| compound | space group | case | functional | result |
|---|---|---|---|---|
| LaYAl2O6 | Imm2, #44 | substitutional Sr impurity at the La site (Sr_La), site fraction 1/4 | AM05 | calculated largest spacing between adjacent energy levels near the Fermi level 4.290 eV; calculated electronic gap between occupied and empty levels 0.000 eV |
| Sb2SeSTe | P2/m, #10 | - | PBE+D3(BJ) | unit-cell parameter a 7.037 Å; b-axis lattice constant 4.063 Å; unit-cell edge length c 9.753 Å |
| K9Te3H2F | P-3m1, #164 | - | PBEsol | harmonic mean of the directional hole effective masses 0.895 m_0; energy of mixing ΔE_mix (reference states: K3TeF and K3TeH, both in space group Pm-3m) 0.004 meV atom⁻¹ |
| YTlBr4(010) surface | Cmmm, #65 | 20.9-Å-thick slab | PBEsol | conduction band minimum below the vacuum level 3.64 eV |
| InAl2N3 | Cm, #8 | - | PBE+D3 | volume 12.1 Å3/atom |
| ordered Sn0.5Si0.5C | R3m, #160 | - | PET-OMat-S (machine-learned potential) | c44 103.7 GPa |
| YSc3Al2N6 | P3m1, #156 | neutral missing Y atom (V_Y), 48-atom supercell, referenced to the pure elements | r2SCAN | defect formation enthalpy ΔH_f 7.78 eV |
| SnSi3 | Fmm2 | - | PBEsol | unit-cell parameter a 4.015 Å; b-axis lattice constant 9.613 Å; unit-cell edge length c 10.17 Å; mass per unit volume 3.436 g/cm^3; avg. NN distance r_NN 2.413 Å; minimum interatomic distance excluding H atoms 2.368 Å |
| Mo2WFe3Ge2 | Pmm2, #25 | - | rSCAN | density of states within about 0.4 eV of the Fermi energy 0.617 states/eV per atom; spin polarization ratio near the Fermi energy -5.50 %; maximum local spin moment 2.740 μ_B |
| matlockite-type BaFCl(100) surface | P4/nmm, #129 | 11.1-Å-thick slab | HSE06@PBE | calculated lowest direct band-gap energy E_dir 6.148 eV |
| CaZrSb2 | R-3m | (11-20) surface, 8.4 Å film | PBE | surface formation energy 0.77 J/m² |
| WTiSi2(010) surface | P-6m2, #187 | 5.9-Å-thick slab | LDA | calculated band-gap energy 0.00 eV |